half-Heusler LuNiSb by HSE06 => calculated band gap 0.34 eV
LiZn<sub>2</sub>AlSe<sub>4</sub> (#121) by r2SCAN+rVV10 => shear modulus 25 GPa, Young's modulus 65 GPa
Bi2Ge2Se5 (P-3m1) by HSE06 => calculated band gap 0.79 eV
AlVO3 (R3c) by r2SCAN+rVV10 => volume 9.2 Å³ per atom
Ta<sub>2</sub>W<sub>5</sub>Mo<sub>5</sub> (#12) by r2SCAN => volume 16.1 Å³ per atom
Ti2VO4 (C2/m), (31-1) surface, on: anion by r2SCAN+U => adsorption energy of H on an anion 1.26 eV
AgPd<sub>3</sub>S<sub>4</sub> (#84) by r2SCAN => density 6.30 g/cm³, energy above competing phases 23 meV/atom, cohesive energy 3.73 eV/atom, states at Fermi level 0.27 per eV per atom
PdHf<sub>6</sub>Mo<sub>11</sub>O<sub>48</sub> (#8) by r2SCAN+rVV10 => density 5.07 g/cm³, energy above competing phases 86 meV/atom, cohesive energy 6.14 eV/atom
V<sub>5</sub>CAs<sub>3</sub> (#193) by PBEsol => shear modulus 86 GPa, Young's modulus 224 GPa
RbPt<sub>2</sub>S<sub>3</sub> (#166), neutral vacant S site (Va<sub>S</sub>), sulfur-rich environment by r2SCAN => formation energy 2.70 eV
Ga5As3Se3 (Pmm2) by r2SCAN => volume 24.1 Å³ per atom
La<sub>3</sub>Pd<sub>3</sub>Al (#63), (010)-oriented surface by r2SCAN => work function 2.20 eV